Computed values

r2SCAN run on HgZnSSe in Pm, (010) surface, 6.0 Å film finished: electron affinity = 4.13 eV
vdW-DF2 run on Ag2PdSnF8 in P-1, (110) surface, 7.5 Å film finished: electron affinity = 6.00 eV
HSE06 run on K2SbBr5 (001) surface in #5, d_slab = 15.7 Å finished: electron affinity = 3.90 eV
r2SCAN+rVV10 run on PbAl2TiO6 (001) surface in #15, d_slab = 8.3 Å finished: electron affinity = 3.60 eV
HSE06 run on BaAgBi (100) surface in #129, d_slab = 12.4 Å finished: electron affinity = 3.04 eV
r2SCAN+D3(BJ) run on YAlCO in P63mc, (11-20) surface, 5.1 Å film finished: electron affinity = 2.59 eV
BLYP run on NaHF2 in Pnnm, (001) surface, 6.9 Å film finished: electron affinity = 1.56 eV
PBEsol run on SrAl2Ge2O8 in P-3, (11-20) surface, 8.0 Å film finished: electron affinity = 4.09 eV
r2SCAN+D3(BJ) run on InRhBr6 in #5, nanosheet, number of layers: 2 finished: electron affinity = 4.81 eV
PBEsol run on Sr5O4 (001) surface in #87, d_slab = 10.4 Å finished: electron affinity = 1.94 eV
PBEsol run on Ga3Al2P4Sb (010) surface in #8, d_slab = 7.9 Å (remark: doubtful: the cell isn't fully relaxed) finished: electron affinity = 4.28 eV
r2SCAN+SOC run on Cs2ThH2S4 (110) surface in #2, d_slab = 6.5 Å finished: electron affinity = 1.84 eV